Compound	Symmetry	Method	Speed of sound (shear waves, polycrystal) [km/s]	Debye temperature from elastic constants [K]
rubidium manganese chromium sulfide RbMn₂Cr₃S₈	No. 8	SevenNet-l3i5 (machine-learned potential)	2.545	312.2
ordered Ta₀.₂₅Nb₀.₇₅NO	No. 8	MACE-MPA-0 (machine-learned potential)	3.159	439.0
VSiGe	P3112	PET-OMat-S (machine-learned potential)	4.309	591.4
Ba₂SrCaP₂O	No. 71	r²SCAN	2.821	309.4
Pd5Pt3Zn3	Cm	PET-OMAD-S (machine-learned potential)	1.923	266.1
ThTlAuSeS₂	No. 63	PET-OMat-S (machine-learned potential)	1.091	119.5
HfTa2SiGe	Pmc21	PET-MAD-S 1.6 (machine-learned potential)	2.768	358.1
HfTiPt₉In intermetallic	No. 139	PET-OMAD-S (machine-learned potential)	2.239	299.3
Mg₃ScRu₂Ir₂Zn₄	No. 8	PET-OMat-S (machine-learned potential)	2.295	308.3
BeHg₂ZnSeTe₃	No. 6	r²SCAN	1.736	189.2
Rh5Si2Ge	Pbam	MACE-MPA-0 (machine-learned potential)	2.904	403.7
Ag₂In₄AsPTe₄	No. 21	PET-OMAD-S (machine-learned potential)	1.782	189.5
PtNi₂Cu₃ intermetallic	No. 166	PBEsol	2.447	360.4
FePd4CoPt3	Cm	EAM (force field)	2.138	297.9
ordered ZrNbFe₂As₀.₅P₁.₅	No. 6	PET-OMat-S (machine-learned potential)	3.741	518.6
FeCoNi₃ intermetallic	No. 160	r²SCAN	3.172	477.8
GeCr₂VSeS₅	No. 1	MACE-MPA-0 (machine-learned potential)	2.866	360.3
ordered CdSe₀.₂₅Te₀.₂₅S₀.₅	No. 38	PBEsol	1.695	187.6
Ca₆Cu₂N₄SO	No. 139	MACE-MPA-0 (machine-learned potential)	3.329	434.6
MgHf2Ti3Ni6	Immm	MACE-MPA-0 (machine-learned potential)	2.165	296.2
ordered BaZn₀.₂₅Cd₀.₇₅OS	No. 8	SevenNet-0+D3(BJ) (machine-learned potential)	1.936	226.1
Y2P2TeSe	P-1	PET-MAD-S 1.6 (machine-learned potential)	2.607	303.5
RuIr₂Co₂ intermetallic	No. 166	PBEsol	3.402	482.8
Sc₆O₃N₂	No. 12	SevenNet-l3i5 (machine-learned potential)	4.350	622.9
ordered Cd₀.₂₅Hg₀.₂₅Zn₀.₅Te₀.₂₅Se₀.₇₅	No. 6	Stillinger-Weber (force field)	2.033	227.0
MnCo₃Al₂ intermetallic	No. 123	r²SCAN	4.233	617.5
Pt2Co3NiCu6	Cm	EAM (force field)	2.178	321.6
CaLa₂Ag₃Au₃ intermetallic	No. 189	PET-OMat-S (machine-learned potential)	1.122	130.2
BeZnTeSe	No. 26	r²SCAN	2.635	308.8
Sr4SiGeO8	F222	rigid-ion Morse (force field)	2.469	326.1
La₂CuNiRu₂Ge₄	No. 21	r²SCAN	2.523	318.3
ordered Cu₂HgSiTe₃.₅S₀.₅	No. 1	PET-MAD-S 1.6+D3(BJ) (machine-learned potential)	1.763	197.5